{"formula": "rhombohedral Be1 C1 Te1 Ti1(11-20) surface", "sg": "R3m", "case": "thickness t = 8.4 Å", "xc": "PET-MAD-S 1.6 (machine-learned potential)", "remark": "doubtful: the cells may differ in a second way, such as a distortion that only some of them made, so their differences needn't come from the stated change", "specific surface energy [J/m2]": -0.95}
{"formula": "monoclinic ordered Ta0.5Nb0.5P2(010) surface", "sg": "Cm", "case": "thickness t = 8.2 Å", "xc": "DFT (PBE)", "specific surface energy [J/m2]": 1.86}
{"formula": "TaNbAl6", "sg": "C2/m", "case": "(010) surface, 5.7 Å film", "xc": "DFT (PBEsol)", "specific surface energy [J/m2]": 2.19}
{"formula": "PtCoO2 delafossite(11-20) surface", "case": "thickness t = 8.4 Å", "xc": "SevenNet-0 (machine-learned potential)", "specific surface energy [J/m2]": 0.55}